TiCu4Al3 [P4/mmm, no. 123] by HSEsol → calculated band-gap energy 0.00 eV
GeSn2 [P3m1, no. 156], +4.5% uniaxial strain along [0001] by DFT-LDA → calculated band-gap energy 0.00 eV
VCuAl2 [P4/mmm, no. 123] by r2SCAN-L → calculated band-gap energy 0.00 eV
TiTeS2 [Pmn21] by HSE06+D3(BJ) → calculated band-gap energy 0.53 eV
ZrTiC2 [P-3m1, no. 164] by DFT (r2SCAN) → calculated band-gap energy 0.00 eV
LaHBrI [R3m, no. 160], at 1 GPa by DFT-LDA → calculated band-gap energy 3.04 eV
Mg3Y2La [P4/mmm] by PBEsol+SOC → calculated band-gap energy 0.00 eV
Y2H2O2SeS [Pm] by DD-RSH-CAM → calculated band-gap energy 4.57 eV